Simulation summary

Compound	Symmetry	Functional	E$_{onset}$ (direct absorption, α = 1/μm) [eV]	Theoretical absorption onset relative to the band gap [eV]	E$_{onset}$ (direct absorption, α = 10/μm) [eV]	Coefficient of direct absorption for 589 nm light [per μm]	Photovoltaic efficiency limit of a 0.5 μm film from direct optical transitions [%]
Ni$_4$Y$_8$Ba$_5$O$_{21}$	I4/m, No. 87	r2SCAN+U shifted to the HSE06 gap	4.05	0.67	5.39	0.00	0.1
MnCuTl$_2$Br$_5$	Cmc2$_1$, No. 36	r2SCAN+U+rVV10 shifted to the HSE06 gap	3.68	0.78	4.37	0.00	0.6